{"formula": "P42/mnm GeO2(110) on Pmc21 AlInN2(010) [wurtzite (10-10)]", "xc": "r2SCAN+rVV10", "work of separation [J/m²]": 0.677, "shortest distance across [Å]": 2.20, "interface dipole [eV]": 0.303}
{"formula": "KH(100) [Fm-3m] covered by Cu6Sn5(110) [C2/c]", "xc": "r2SCAN+rVV10 with HSE06 band edges", "remark": "this method failed a lab check: a barrier's change between two metals on one substrate", "electron barrier [eV]": 1.34, "hole barrier [eV]": 3.17}
{"formula": "Pnnm CuSe2(010) on P-4m2 InGaAs2(100) [zincblende (110)]", "xc": "r2SCAN+rVV10", "remark": "this method failed a lab check: work of separation", "work of separation [J/m²]": 0.464}
{"formula": "TiN(100)/1L-ZrNCl contact", "xc": "r2SCAN+rVV10 with HSE06 band edges", "remark": "this method failed a lab check: a barrier's change between two contacts, against spectra", "electron barrier [eV]": -0.0135, "hole barrier [eV]": 2.89}
{"formula": "ZnS(110) [F-43m]/CuAlS2(110) [I-42d] interface", "xc": "r2SCAN+rVV10", "work of separation [J/m²]": 1.42, "shortest distance across [Å]": 2.26, "interface dipole [eV]": -0.293}
{"formula": "Al(111) [Fm-3m]/Ag2BaSnS4(001) [I222] interface", "xc": "r2SCAN+rVV10", "shortest distance across [Å]": 2.32, "interface dipole [eV]": -0.526}
{"formula": "Yb/ZnSe(110) Schottky junction", "xc": "r2SCAN meta-GGA", "interface energy [J/m²]": -4.55}
{"formula": "AgCd on an a-SiO2 substrate", "xc": "r2SCAN with HSE06 band edges", "remark": "a learned potential made the glass; doubtful", "hole barrier [eV]": 5.38}
{"formula": "NiAl(110)/1L-ZrS3 contact", "xc": "r2SCAN+rVV10", "remark": "the sheet didn't stay whole", "unrelaxed work of separation [J/m²]": 1.94, "spacing [Å]": 2.27, "work function of the contact [eV]": 4.89, "change of vacuum level on adding the sheet [eV]": 0.0229}
{"formula": "WSi3 on amorphous HfO2", "xc": "r2SCAN meta-GGA", "remark": "a learned potential made the glass", "work function of the parted electrode [eV]": 4.75, "unrelaxed work of separation [J/m²]": 1.63}
{"formula": "GaSe(0001) [P-6m2]/ZnO(0001)B [P63mc] interface, lattice match 2", "xc": "r2SCAN+rVV10", "work of separation [J/m²]": 0.588, "shortest distance across [Å]": 2.41}
{"formula": "CuAl2(110) [I4/mcm]/BaGeO3(001) [P212121] interface", "xc": "r2SCAN+rVV10", "shortest distance across [Å]": 1.86, "interface dipole [eV]": 2.69}